r2SCAN with independent particles and HSE06's gap predicts that gamma-Sb2O3 has an Abbe no. of 15.8, a polarization-dependent absorption edge shift of 0.06 eV, a high-frequency dielectric constant ε∞ in the independent-particle approximation of 5.17, a maximum theoretical power conversion efficiency (PCE) of a solar absorber layer 500 nm thick of 0.8 % and an α at λ = 589 nm of 0.00 per μm.
DFT (r2SCAN) predicts that the (001) surface of CuHg2AlS4 (I-42m) has a surface energy per unit area of 0.3 J/m².
hybrid DFT (HSE06) predicts that LiBiSi2O6 (C2/c) has a computed electronic band gap of 5.1 eV.
r2SCAN+rVV10 predicts that monoclinic Bi2Te3O8(TeO3) (P21/c, #14) has a formation energy per atom of -1.2 eV/atom.
DFT (r2SCAN) gives triclinic Li4TeO5 (001) (P-1, #2) an ionization energy of 6.1 eV.
an optimally tuned hybrid (PBE-based) gives InTe (R3m) a tuned percentage of short-range HF exchange of 27.1 % and a mean-square spread of the Wannier orbital chosen for optimal tuning of 3.81 Å².
AMSET without the carriers' screening of phonons (r2SCAN's bands fitted to HSE06's, with spin-orbit coupling) gives pyrite-type MgSe2 a μh (AMSET, 600 K) of 12 cm2/V·s, a p-type PF_max (AMSET, 600 K) of 19.9 μW/(cm K²), a thermoelectric power from AMSET for 10¹⁹ holes/cm³ at 600 K of 500 uV/K, a ZT_max (p-type, T = 600 K, κph assumed) of 0.79, a μh (AMSET, 600 K, second-best axis) of 12 cm2/V·s and a Fröhlich scattering rate for holes in the pristine material at 600 K of 168.2 per ps.
r2SCAN+U gives rhombohedral manganese tungsten oxide Mn3WO6 (R-3, #148) (remark: the magnetic order is undecided) a magnetization M of 0.5 μ_B/atom.